Computed values

| Crystal | Symmetry | Theory | Result |
|---|---|---|---|
| Co4Cu | I4/m | MACE-MPA-0 (machine-learned potential) | lowest zone-centre optic mode frequency (negative when imaginary) 161.6 cm-1 |
| KHCl2 | R-3m | r2SCAN | average volume per atom 30.7 Å³/atom |
| Co4PtFe4 | I4/mmm | PBEsol | average volume per atom 11.4 Å³/atom |
| AgGaSe2 | R-3m | r2SCAN | C11 82.83 GPa; C12 31.31 GPa; C13 30.91 GPa; C33 215.8 GPa; C44 0.18 GPa |